CuTi<sub>4</sub>C<sub>3</sub> (P6<sub>3</sub>/mmc) by r2SCAN meta-GGA => calculated band gap E<sub>g</sub> 0.00 eV
In<sub>2</sub>Rh<sub>2</sub>Ca (P4/mbm) by r2SCAN meta-GGA => EFG tensor eigenvalue V<sub>zz</sub> for Ca 6.85 ×10²¹ V/m², quadrupole asymmetry parameter for calcium 0.00, magnitude of the Ca quadrupole coupling constant 6.76 MHz, highest zero-field quadrupole resonance frequency of the Ca nuclei 1.45 MHz, EFG tensor eigenvalue V<sub>zz</sub> for Rh 3.86 ×10²¹ V/m², quadrupole asymmetry parameter for rhodium 0.37
MnZn<sub>4</sub>S<sub>5</sub> (Cm) by r²SCAN shifted to the HSE06 gap => photon energy hν at the 1 per micron onset of direct absorption 3.43 eV, calculated onset–gap separation (E<sub>onset</sub> − E<sub>gap</sub>) 0.07 eV, photon energy hν at the 10 per micron onset of direct absorption 4.06 eV, direct-transition absorption coefficient α(589 nm) 0.00 per μm, limiting efficiency of a 0.5-micrometre-thick solar cell based on the direct absorption spectrum 1.6 %
SnGe3Br8 (R-3m) by r²SCAN+rVV10 => minimum germanium–bromine bond distance d<sub>min</sub> 2.82 Å, minimum tin–bromine bond distance d<sub>min</sub> 2.96 Å
BaSF (C2/m) by r2SCAN meta-GGA => average net Bader charge per Ba atom 1.61 e, average net Bader charge per S atom -0.76 e, average net Bader charge per F atom -0.85 e
Fr3KSe2 (P-4m2) by r²SCAN+rVV10 => minimum francium–selenium bond distance d<sub>min</sub> 3.55 Å, minimum potassium–selenium bond distance d<sub>min</sub> 3.55 Å
BiAuAg<sub>2</sub> (Cmcm) by r2SCAN meta-GGA => interband imaginary permittivity ε″ at 0.5 eV 68, interband imaginary permittivity ε″ at 0.75 eV 58, interband imaginary permittivity ε″ at 1 eV 43, interband imaginary permittivity ε″ at 1.25 eV 39, interband imaginary permittivity ε″ at 1.5 eV 30, interband imaginary permittivity ε″ at 2 eV 26
ordered SrGa<sub>2.5</sub>Al<sub>1.5</sub> (Ibam) by r2SCAN meta-GGA => real part of the dielectric function at 633 nm 5.0, absorptive part ε<sub>2</sub> of the complex permittivity for 633 nm light 28
Os<sub>2</sub>Ba<sub>5</sub>O<sub>9</sub>Br<sub>2</sub> (P6<sub>3</sub>/mmc) by r2SCAN meta-GGA => Br 4p orbital occupancy per atom 5.7, occupied Br 4p band centre relative to the VBM -3.21 eV
Mg2NiZn (Imm2) by r2SCAN meta-GGA => minimum nickel–zinc bond distance d<sub>min</sub> 2.41 Å, minimum magnesium–nickel bond distance d<sub>min</sub> 2.66 Å
Ga<sub>4</sub>Pt<sub>4</sub>Pd<sub>5</sub> (I4/m) by r2SCAN meta-GGA => density of states at the Fermi energy including spin-orbit interaction 0.38 per eV per atom
Cu<sub>2</sub>GdLaO<sub>2</sub>Se<sub>2</sub> (P4mm) by r2SCAN meta-GGA => minimum gadolinium–oxygen bond distance d<sub>min</sub> 2.28 Å, minimum lanthanum–oxygen bond distance d<sub>min</sub> 2.37 Å, minimum copper–selenium bond distance d<sub>min</sub> 2.49 Å
AlPdCa (Pnma) by r2SCAN meta-GGA => unscreened free-electron (Drude) plasma energy 4.20 eV, smallest principal Drude plasma energy ħω_p 2.70 eV, lowest volume plasmon energy E<sub>p</sub> 12.07 eV, quasi-static Q<sub>LSPR</sub> (−ε<sub>1</sub>/ε<sub>2</sub>) at 633 nm 0.69, solar absorptance of an opaque sample 35 %, VLT (10 nm film) 34 %
SnRh<sub>9</sub>Hf<sub>2</sub> (P4/mmm) by r2SCAN meta-GGA => shear modulus 111 GPa, Young's modulus E 287 GPa, Poisson's ratio (μ) 0.29, volumetric mass density 12.9 g cm⁻³, hydrostatic bulk modulus 233 GPa, A<sub>U</sub> 0.57
ordered Rb<sub>0.5</sub>K<sub>0.5</sub>GaH<sub>4</sub> (R-3) by r2SCAN meta-GGA => mean Bader atomic volume of rubidium 28.4 Å³, mean Bader atomic volume of potassium 23.4 Å³, mean Bader atomic volume of gallium 18.1 Å³, mean Bader atomic volume of hydrogen 13.8 Å³
TaOsTe4 (Pmn21) by r²SCAN+rVV10 => formation energy from the elements -0.28 eV/atom